{"formula": "magnesium yttrium fluoride MgY2F8", "sg": "C2/m", "case": "uniaxial [010] strain of -1.5%", "xc": "GGA-PBEsol", "energy relative to the unstrained cell [meV/atom]": 1.636, "uniaxial stress, positive in tension [GPa]": -2.709}
{"formula": "intermetallic ZrFe5", "sg": "F-43m", "case": "external pressure of 5 GPa", "xc": "HISS", "volume [Å³ per atom]": 13.7}
{"formula": "Si7C", "sg": "Pmm2", "case": "uniaxial [010] strain of -2.4%", "xc": "PET-MAD-S 1.6 (machine-learned potential)", "volume [Å³ per atom]": 17.0}
{"formula": "iridium(IV) selenide", "sg": "P4_2/mnm", "xc": "r²SCAN", "remark": "without LO-TO splitting", "highest zone-center phonon [cm⁻¹]": 282}
{"formula": "scandium nitride Sc3N", "sg": "R-3c", "xc": "AM05", "density of states within about 0.2 eV of the Fermi level [states/eV per atom]": 1.364}
{"formula": "intermetallic ZrCu2Sn", "sg": "Fm-3m", "xc": "PET-MAD-S 1.6 (machine-learned potential)", "shear modulus (Hill average) [GPa]": 25.98, "Young's modulus (Hill average) [GPa]": 72.67, "elastic constant C11 [GPa]": 140.7, "elastic constant C12 [GPa]": 108.8, "elastic constant C44 [GPa]": 36.04, "Poisson's ratio (Hill average)": 0.399}
{"formula": "Zr2TiS2Se4", "sg": "P3m1", "xc": "revTPSS", "remark": "doubtful: the gap is so narrow that the bands may be crossed or inverted", "theoretical band gap [eV]": 0.07}
{"formula": "intermetallic RhZn2In", "sg": "I-4m2", "xc": "PBEsol+DMFT", "largest lasting moment of a d shell in the paramagnet [μB]": 0.031, "largest instantaneous moment of a d shell [μB]": 1.071, "mass enhancement of the quasiparticles": 1.061}
{"formula": "ordered Al0.2Ga0.8N", "sg": "I4/m", "xc": "OFR2", "remark": "doubtful", "electron effective mass [electron masses]": 0.26}
{"formula": "LiRb2AsF6", "sg": "Fm-3m", "xc": "LDA", "mean electronic relative permittivity": 2.586, "long-wavelength refractive index (mean over directions)": 1.608, "birefringence (extraordinary less ordinary index)": 0.000}
{"formula": "intermetallic LiYPtSn", "sg": "F-43m", "xc": "PET-OMAD-S (machine-learned potential)", "remark": "without LO-TO splitting", "highest zone-center phonon [cm⁻¹]": 324}
{"formula": "Li3Na3TePo2", "sg": "Imm2", "case": "+2.25% axial strain along [001] at fixed cross-section", "xc": "r²SCAN", "theoretical smallest direct gap [eV]": 2.286}
{"formula": "AgIn2BiI6", "sg": "R3", "xc": "HSE06", "lowest optical phonon at the zone centre (negative if imaginary) [cm⁻¹]": 21.18}
{"formula": "AgHI2", "sg": "I4/mcm", "xc": "r²SCAN", "remark": "without LO-TO splitting", "highest zone-center phonon [cm⁻¹]": 715}
{"formula": "YCs2SbTe4", "sg": "P2/m", "xc": "LDA", "hole mass (harmonic mean over directions) [m_e]": 0.347}
{"formula": "niobium vanadium aluminum nitride Nb2VAlN2", "sg": "Imm2", "xc": "GGA-PBEsol", "lowest optical phonon at the zone centre (negative if imaginary) [cm⁻¹]": 108.8, "electron-phonon coupling constant λ": 0.800, "electrons' mean free path at 300 K [nm]": 2.023}
{"formula": "Pb2MgS2Se", "sg": "Immm", "xc": "AM05", "volume [Å³ per atom]": 24.0}
{"formula": "intermetallic Ir7In", "sg": "Fm-3m", "xc": "vdW-DF-cx", "volume [Å³ per atom]": 14.8}
{"formula": "ordered Sc1.5In0.5YN3", "sg": "P3m1", "xc": "PET-OMAD-S (machine-learned potential)", "remark": "without LO-TO splitting", "highest zone-center phonon [cm⁻¹]": 618}
{"formula": "barium vanadium oxide Ba2VO4", "sg": "I4/mmm", "case": "(100) in-plane biaxial strain of +2%", "xc": "PBEsol+SOC", "magnetic moment [μB per atom]": 0.11}
{"formula": "intermetallic SrNiAuZn", "sg": "R3m", "xc": "GGA-PBEsol", "formation energy [eV per atom]": -0.34}
{"formula": "intermetallic ZrRuFePb", "sg": "F-43m", "xc": "RPA@r2SCAN", "formation energy [eV per atom]": -0.13}
{"formula": "intermetallic Au2AgGa2", "sg": "P-3m1", "xc": "HSE06", "remark": "doubtful: it relaxed to a cell whose proportions differ from the given one's by over 8%", "theoretical band gap [eV]": 0.00}
{"formula": "Ba2AuP", "sg": "Fm-3m", "case": "-1.5% biaxial strain in the (111) plane", "xc": "HISS+SOC", "theoretical band gap [eV]": 0.99}
{"formula": "intermetallic Cu3In", "sg": "Pm-3m", "xc": "r²SCAN", "density [g/cm³]": 9.148, "mean distance to the nearest neighbour [Å]": 2.696, "lattice constant a [Å]": 3.813, "mean distance from the Cu site to its 12 nearest neighbours [Å]": 2.696}
{"formula": "ordered Cd0.125Zn0.875Se0.25Te0.75", "sg": "Pmm2", "case": "ε_biax = +1.6% in the (010) plane, all other strains zero", "xc": "GGA-PBEsol", "remark": "doubtful", "mean electronic relative permittivity": 8.986, "long-wavelength refractive index (mean over directions)": 2.998}
{"formula": "Nb3Pt2", "sg": "I4/mmm", "xc": "PET-OMat-S (machine-learned potential)", "shear modulus (Hill average) [GPa]": 62.26, "Young's modulus (Hill average) [GPa]": 169.9, "elastic constant C11 [GPa]": 377.6, "elastic constant C12 [GPa]": 99.17, "elastic constant C13 [GPa]": 143.1, "elastic constant C33 [GPa]": 350.3}
{"formula": "MoPt", "sg": "Pmma", "case": "-0.8% biaxial strain in the (010) plane", "xc": "r2SCAN+SOC", "volume [Å³ per atom]": 14.9}
{"formula": "CuAu2PdIn", "sg": "P3m1", "xc": "GGA-PBEsol", "volume [Å³ per atom]": 17.7}
{"formula": "intermetallic W5Ag", "sg": "Cmmm", "xc": "LDA", "density of states within about 0.2 eV of the Fermi level [states/eV per atom]": 0.905}
{"formula": "AlPN2", "sg": "P-4m2", "xc": "PET-OMat-S (machine-learned potential)", "lowest optical phonon at the zone centre (negative if imaginary) [cm⁻¹]": -77.95}
{"formula": "half-Heusler IrZrAs", "sg": "F-43m", "xc": "r²SCAN", "theoretical band gap [eV]": 0.65}